Calculated properties

Calculations on an O atom (neighbours Ga at 1.82 Å (which has 4 O), In at 2.04 Å (6 O), In at 2.13 Å (5 O)) in In-Ga-Zn oxide (amorphous, 2:3:1 metal atomic ratio) (pristine, quenched model 4, 1 eV broadening, energies calibrated against the measured ZnO peak) with r2SCAN with half a core hole (remark: not checked against measurements; a learned potential made the glass) yield an O K-edge absorption cross section at the 1st of 2 peaks of 1.23 Mb and a σ_peak (O K-edge, 2nd of 2 peaks) of 0.55 Mb.
Calculations on a Zn atom (bonded to 4 O; 3.54 Å from the defect) at an O vacancy holding two H (charge 0; as two H on metals; the missing O was bonded to 1 In and 3 Zn; nearest metals Zn at 1.9 Å, Zn at 2.0 Å, In at 2.1 Å, Zn at 2.7 Å and Zn at 2.9 Å) in non-crystalline In-Zn oxide of metal composition In:Zn = 1:2 with DFT-r2SCAN (remark: not checked against measurements; a learned potential made the glass; with the core hole its sign may differ) yield an initial-state ΔBE(Zn 1s) vs. the Zn mean in the defect-free film of 0.56 eV and a defect-induced initial-state shift in the Zn 1s binding energy of the same atom of 0.01 eV.
With RPBE on r2SCAN geometries, we obtain for substitutional niobium on an zirconium site in a-Cu₅₀Zr₅₀ (site-averaged) (remark: the same calculation in r2SCAN missed its lab check; a learned potential made the glass; only 1 site gave a value; sites were chosen for an easy hop of the host's atom) an activation energy offset from zirconium self-diffusion by vacancy hopping (migration energy difference minus vacancy binding energy) of 0.54 eV.
With B3LYP-D4/C-PCM, we obtain for the third transition state in the aqueous cleavage of the Hf-O bond of Hf(OH)F2-OHf(OH)3 (a cluster model of HfO2) by H2O2 (keeping its O-O bond) (3 further explicit waters, etchant at 1 mol/L, a path on which the metal first binds the new group; at this point: Hf-O breaks) a hafnium–oxygen separation along the bond to the leaving group of 3.125 Å and an absolute value of the imaginary frequency of 100 cm-1.
With r2SCAN + T-matrix and Boltzmann transport, we obtain for Ga-site Pt in GaAs (charge state +1, free-carrier scattering neglected, defect concentration 1 × 10²⁰ cm⁻³) (remark: this method missed its lab check on dopants that give free carriers; the defect's scattering is probably a little low; rough, as its electronic state depends on the k-points; rough, as its distortion may be an artifact of one k-point; sensitive to a small gap between the defect's levels) a lattice thermal conductivity κ_L at 300 K including only the force-constant perturbation of the defect of 15.1 W/m·K.
Calculations on the etch step (*Ge)SiH3 + HCl(g) → *GeH + SiH3Cl(g) (HCl breaking the last Si-Ge back bond) on Ge(111) surface with each topmost Ge atom bonded to one H atom (supercell cross-section 1.25 nm²) with r2SCAN+rVV10 yield a Si-Cl distance at the transition state (a bond that the reaction forms) of 2.71 Å, a Ge-H distance at the transition state (a bond that the reaction forms) of 1.79 Å, a chlorine–hydrogen separation in the transition state for the bond that breaks of 1.89 Å, a silicon–germanium separation in the transition state for the bond that breaks of 2.71 Å and a lower bound on the imaginary frequency of the transition state of 461 cm-1.
With r2SCAN+rVV10, we obtain for the reaction O-GaEt2* + H2O2 → O-GaEt(OOH)* + C2H6 (co-reactant's ligand exchange; following O-H* + GaEt3 → O-GaEt2* + C2H6; the grafted Ga is bonded to one O and one OH of the surface) on α-cristobalite SiO2(101) with 4.9 single silanols per nm² (1.63 nm² cell) a lower bound on the imaginary frequency of the transition state of 1180 cm-1.
With rev-vdW-DF2, we obtain for the As_Si defect in the topmost plane of the Si-terminated (021) surface of ZrSi₂ (axes labelled so that c < a < b) (remark: this method missed its lab check on pure metals) a reaction energy of As-for-Si substitution by AsH₃ gas, with 3/2 H₂(g) and solid Si as by-products of -1.94 eV and an energy change on moving the impurity to this site from an equivalent site 5.6 Å below the surface of -1.18 eV.
Calculations on [Ti(HPO₄)₂(OH)₂(H₂O)]2- (solvent: water) (distorted octahedral, singlet, ligand bound by 3 phosphoryl O, protonated at phosphoryl O ×2; ligand, in any protonation state: phosphate) with ωB97M-V/SMD//B3LYP-D4 with no outer waters yield a min. WBO(Ti–O_phosphoryl) of 0.43, a largest Ti–O(phosphoryl) Wiberg bond index of the ligand of 0.72, a Ti–OH Wiberg bond index of 1.00 and a WBI(Ti–OH₂) of 0.20.
With r2SCAN-D4/SMD//B3LYP-D4, we obtain for silicon nitride Si-N scission by HF₂⁻ with NH₄⁺ (aqueous, cluster model Si(OH)₂F-NHSiH₃) (microsolvated by 3 additional H2O, c(preassociated etchant) = 1 mol/L, associative path) (remark: this method missed its lab check) a product-complex free energy at 25 °C, referenced to the free reactants of -43.1 kJ/mol.
Calculations on an ordered monolayer of the carboxylic acid C7HF5O2 (R-COOH → RCOO* + ½ H2, R = pentafluorophenyl) on bare Co(0001) (2.72 molecules per nm², 1 per cell) with r2SCAN+rVV10 on rev-vdW-DF2 geometries (remark: this kind of calculation missed its lab check; such changes were mostly too negative) yield a ΔΦ of -0.15 eV.
Calculations on an adlayer of MoCp on Si-terminated Mo5Si3(110) (cell cross-section 1.01 nm^2) with rev-vdW-DF2 (remark: not checked against measurements) yield a mean formation energy per adsorbate at 1.0 per nm², against Mo(s), CH₄(g) and H₂(g) of 4.21 eV, a mean formation energy per adsorbate at 2.0 per nm², against Mo(s), CH₄(g) and H₂(g) of 4.30 eV, a mean formation energy per adsorbate at 3.0 per nm², against Mo(s), CH₄(g) and H₂(g) of 4.44 eV and a mean formation energy per adsorbate at 4.0 per nm², against Mo(s), CH₄(g) and H₂(g) of 4.86 eV.